DFT results

crystal  space group  system  functional  remark  net moment [μB per atom]
TaNbMoMn  F-43m  (110) surface, 11.0 Å film  r2SCAN  -  0.37
(110) cubic CeHg surface  Pm3̄m  8.0 Å thin film  r²SCAN+SOC  -  0.77
(100) monoclinic Mg₄NiO₅ surface  C2/m  17.1 Å thin film  r2SCAN  -  0.20
tetragonal Pu₄SO₃F₄  I4̄2m  -  PBEsol  -  1.67
Co4Ga3Ge  P4/mmm  (110) surface, 4.0 Å film  HSE06  -  0.83
trigonal CsRbMgCrH₆  P3m1  -  HSE06  -  0.20
monoclinic CrSeI  P2₁/m  2D slab, 2-layer-thick film  r²SCAN+SOC  -  1.00
Mn₂Zn₅  -  slab model of the (001) surface, ~10 Å thick ({11-23} of the parent hexagonal lattice), outermost Mn replaced by Cr  r2SCAN  -  1.11
(110) cubic MnAuCuAl surface  F4̄3m  6.5 Å thin film  r2SCAN  -  1.05
monoclinic LiMnF₄  P2₁/c  -  HISS  -  0.67
MnPdO4  C2/m  sheet, 1 layer  r²SCAN+rVV10  not the ground state  0.50
ferberite (FeWO₄)  P2/c  (001) slab, 9.8 Å thin film  r²SCAN+rVV10  -  0.67
(001) tetragonal RhCo₄ surface  I4/mmm  8.7 Å thin film  LDA  -  1.43
(0001) D019 Co₃Pt surface  P6₃/mmc  6.1 Å thin film  PBEsol  -  1.48
Mg2CoBr6  P-31m  sheet, 1 layer  rev-vdW-DF2  -  0.33
ZrRu₂Si₂  -  slab model of the (100) surface, thickness ≈ 8 Å, indices referred to the ordered cell, Ni substituted for the outermost Ru  PBEsol  -  0.04
NaCoF3  Pnma  (100) surface, 11.2 Å film  HISS  not the ground state  0.60
CoAu₅  -  slab model of the (101) surface, roughly 11 Å in thickness, corresponding to a {331} face of the cubic parent  PBEsol  -  0.32
(100) tetragonal FeCoPt₄Ni₂ surface  I4/mmm  7.6 Å thin film  HSE06  doubtful: the cells may be in different spin or electronic states, so their differences needn't come from the stated change  1.21
orthorhombic VOCl  Pmmn  2D slab, 2-layer-thick film  LDA  -  0.67
(100) monoclinic Sc₂Mn₂Ga₂C surface  C2/m  8.7 Å thin film  r2SCAN  -  0.83
tetragonal MnAu₅In  P4/mmm  -  TASK  -  0.69
Cr3Fe3GeAs2  P-62m  -  r2SCAN  doubtful: it relaxed to a cell whose proportions differ from the given one's by over 8%  1.83
(0001) trigonal CoNi₂ surface  P3̄m1  6.0 Å thin film  r2SCAN  -  1.09
orthorhombic Nb₃VS₈  Imm2  -  HSE06+D3(BJ)  -  0.31
(100) tetragonal LaNbMnGe₂ surface  I4̄m2  4.0 Å thin film  BEEF-vdW  -  0.17
(100) tetragonal Ba₂Ag₂CoO₂Se₂ surface  I4/mmm  4.0 Å thin film  PBEsol  -  0.31
(101̄0) hexagonal CrNi₅ surface  P6̄2m  7.4 Å thin film  PBEsol  -  0.24
tetragonal SmNi₂B₂C  I4/mmm  -  r2SCAN  -  0.95
(100) monoclinic Mn₃Ga₂Al₂ surface  C2/m  4.0 Å thin film  LDA  -  1.41
tetragonal ErAgTe₂  P4̄2₁m  -  r2SCAN  -  0.74
(112̄0) trigonal Ir₂RhCo₃ surface  P3m1  7.9 Å thin film  vdW-DF-C09  -  0.85